Computed values

PET-OMAD-S (machine-learned potential) run on ordered Sc0.5In0.25Al0.25N [No. 10], [100] axis strained uniaxially by +3.6% finished: energy difference ΔE with respect to the unstrained lattice = 11.72 meV atom⁻¹, uniaxial normal stress (compression negative) = 9.207 GPa
MACE-MPA-0 (machine-learned potential) run on ordered HfAuIn0.25Ga0.75 [No. 215] finished: polycrystalline shear wave velocity = 1.690 km s⁻¹, θD^el = 204.9 K
HSE12s run on PdNi2AgSn2 [Cmmm] finished: volume = 17.8 A^3/atom
GGA-PBEsol run on LiZrPtIn [No. 216] finished: elastic stiffness coefficient c44 = 100.2 GPa, νH = 0.277, polycrystalline P-wave velocity = 4.761 km s⁻¹, polycrystalline shear wave velocity = 2.645 km s⁻¹, θD^el = 341.9 K
PET-OMat-S+D3(BJ) (machine-learned potential) run on SbNTe [No. 14], +3% biaxial strain parallel to (001) (remark: doubtful: it relaxed to a cell whose proportions differ from the given one's by over 8%) finished: volume = 35.1 A^3/atom
LDA run on scandium arsenate (ScAsO4) [No. 13] finished: harmonic mean of the directional hole effective masses = 2.714 m0
r²SCAN run on Ti4PtLi [P4/mmm], -0.8% biaxial strain in the (110) plane finished: min. optical phonon freq. at Γ (imag. as negative) = 114.0 cm-1
MACE-MPA-0 (machine-learned potential) run on BaLuO6Cl [No. 149] finished: volume = 16.8 A^3/atom
PET-OMAD-S (machine-learned potential) run on La2YAlN [No. 123] (remark: doubtful: the cell and its end members may not have kept one structure) finished: ΔE_mix vs. Pm-3m La3AlN and Pm-3m Y3AlN = 51.48 meV atom⁻¹
OFR2 run on GaAl3P3N [No. 25] finished: harmonic mean of the directional hole effective masses = 0.349 m0
GGA-PBEsol run on Mn2GaB6 [No. 166] finished: volume = 8.1 A^3/atom
PET-OMat-S (machine-learned potential) run on Ti3Mo2Pt [No. 123], P = 2 GPa (remark: without LO-TO splitting) finished: highest Γ-point phonon frequency = 279 cm-1